First-principles data

CaZnP in C2/m, (001) surface, 18.8 Å film by PBEsol -> ionization potential 3.0 eV
SrSiO3 in Pna21, (010) surface plane, 5.6 Å slab by HSE12s -> ionization potential 6.5 eV
Rb2PdO2 in Immm, (010) surface plane, 9.2 Å slab by MS0 -> ionization potential 2.8 eV
BaSr4O5 in C2/m, (010) surface plane, 3.7 Å slab by HISS -> ionization potential 4.4 eV
In5PAsSb3 in Imm2, (010) surface plane, 4.5 Å slab by r2SCAN -> ionization potential 5.0 eV
orthorhombic KCN in Pmmn, (001) surface plane, 5.3 Å slab by PBEsol -> ionization potential 6.3 eV
InPbClI2 in Cmcm, free-standing 2D crystal, 3-layer by SOGGA -> ionization potential 5.3 eV
Ge2SeTe in P21/m, free-standing 2D crystal, number of layers: 1 by LDA -> ionization potential 4.4 eV
Sr2AsI in R-3m, (11-20) surface plane, 9.1 Å slab by EV93 -> ionization potential 3.2 eV
InCrO3 in Pnma, (001) surface, 10.3 Å film by LDA+U (remark: not the ground state) -> ionization potential 5.6 eV
KBiSeTe in R3m, (11-20) surface, 6.6 Å film by HISS+SOC -> ionization potential 4.8 eV
SnSi3 in Pmmn, (100) surface plane, slab thickness 8.1 Å, H-passivated by MS-B86bl -> ionization potential 4.8 eV
AlNbCN in P3m1, (11-20) surface plane, 6.4 Å slab by r²SCAN+SOC -> ionization potential 4.0 eV
Ba2YO3F in P4/nmm, (100) surface plane, 4.3 Å slab by HSE06 -> ionization potential 4.7 eV
RbCuO2 in Cmcm, (100) surface, 7.3 Å film by r2SCAN -> ionization potential 3.8 eV
MgPb2S3 in P-3m1, (10-10) surface plane, 13.8 Å slab by r2SCAN -> ionization potential 4.9 eV